- B11 TiAg [P4/nmm], In substituting for Ti, 1 in 16: PET-MAD-S 1.6 (machine-learned potential) ΔE_sub 0.15 eV